Calculated properties

With transition-state theory on rev-vdW-DF2//r²SCAN+rVV10, we obtain for the reaction HfCp(NMe2)3 → C11H22HfN3* + H* (by C-H scission; HfCp(NMe2)3 = (cyclopentadienyl)tris(dimethylamido)hafnium) at a full inhibitor layer of pivalic acid (bound by tBuCOOH → C5H9O2* + ½ H2; 3.8 per nm²), less one molecule per cell, on pristine Ru(0001) (surface cell area 1.57 nm², p = 10 Pa) (remark: not checked against measurements; an unconfirmed saddle; the inhibitors move aside, over an unknown barrier; with estimated vibrations) a Arrhenius activation energy of the reaction from the adsorbed state (250 °C) of 1.01 eV, a log10 of the rate constant of the reaction from the adsorbed state in s⁻¹ (250 °C) of -1.4, a log10 of the reverse rate constant in s⁻¹ (250 °C) of 3.9 and a log10 of the reaction probability per collision (250 °C) of -15.6.
Calculations on a surface Al atom (bonded to H and 6 Al; 0.4 Å above the adsorbate-free surface's top heavy atom) beside reacted HCl (split into Cl (on Al) and H (on Al)) on bare Al(111) surface (adsorbate coverage of 0.91 per nm²) with PBEsol ΔSCF on r²SCAN+rVV10 geometries (remark: its lab check passed, but had no case like this; other products may be lower) yield a core-level Al 2p3/2 binding energy (from the Fermi level, calibrated to one measured line) of 72.46 eV and a core-level Al 2p3/2 binding-energy shift (relative to the substrate's own line) of -0.18 eV.
With transition-state theory on rev-vdW-DF2//r²SCAN+rVV10, we obtain for the reaction Mo(C6H6)2 → Mo(C6H6)* + C6H6 at a full inhibitor layer of (dimethylamino)trimethylsilane (bound by SiMe3(NMe2) + H* → SiC3H9* + C2H7N; 2.7 per nm²), less one molecule per cell, on amorphous Al2O3 with 7.2 OH per nm² (1.11 nm² cell, gas at 10 Pa) (remark: not checked against measurements; from a constrained structure, not a true saddle; one patch of a glass that a learned potential made; the slab has a lower form; the true top may be higher; with estimated vibrations) a Arrhenius activation energy of the reaction from the adsorbed state (250 °C) of 1.44 eV and a log10 of the rate constant of the reaction from the adsorbed state in s⁻¹ (250 °C) of -0.4.
Calculations on a surface Si atom (bonded to H and 3 Si, and to B of the adsorbate; 0.5 Å below the adsorbate-free surface's top heavy atom) beside intact adsorbed BH3 on clean (100) surface of silicon with p(2×2) ordering of buckled dimers (adsorbate coverage of 0.85 per nm²) with r²SCAN on r²SCAN+rVV10 geometries (remark: partly dissociated, with a bond stretched by over 18%) yield a Bader charge of Si (ground state) of 0.21 e and a Bader charge of Si (with the core hole, counting its charge) of -0.75 e.
Calculations on the gas-phase reaction Sc(nPr)3 → ScH(nPr)2 + propene with transition-state theory on ωB97M(2)//PBE0-D3(BJ) (remark: not checked against measurements; the saddle lies below the separated products) yield a log10 of the high-pressure rate constant in s⁻¹ (200 °C) of 4.6, a log10 of the high-pressure rate constant in s⁻¹ (300 °C) of 6.1 and a log10 of the high-pressure rate constant in s⁻¹ (400 °C) of 7.2.
With rev-vdW-DF2, we obtain for cleavage of a bond to H in SiH<sub>2</sub>OCH(CH<sub>2</sub>N(CH<sub>3</sub>)<sub>2</sub>)(CH<sub>3</sub>)* forming SiHOCH(CH<sub>2</sub>N(CH<sub>3</sub>)<sub>2</sub>)(CH<sub>3</sub>)* and H* on δ-Ni<sub>2</sub>Si(100) with Ni termination (lattice constants b < a < c) (remark: this method missed its lab check) an activation barrier from the adsorbed reactant of 0.32 eV.
Calculations on a Zn atom (neighbours O at 1.94, 2.04 and 2.06 Å; nearest metal Ga at 2.88 Å; 1.97 Å from the defect) at an O vacancy (charge +1; the missing O was bonded to 1 In, 1 Ga and 2 Zn; nearest metals Ga at 1.9 Å, Zn at 2.0 Å, Zn at 2.3 Å, In at 2.5 Å and Zn at 3.0 Å) in a-InGaZnO<sub>4</sub> model prepared by cooling at 3 K/ps with HSE06 on r²SCAN geometries (remark: a learned potential made the glass; this form is never the stable one in HSE06) yield a net s spin on the atom (in its PAW sphere) of 0.032 electrons, a net p spin on the atom (in its PAW sphere) of 0.033 electrons and a net d spin on the atom (in its PAW sphere) of 0.007 electrons.
Calculations on MnP-type RhSb (relaxed using the r2SCAN functional, b the shortest axis and c the longest) with LAK yield a mean Fermi velocity of 5.67 ×10⁵ m/s.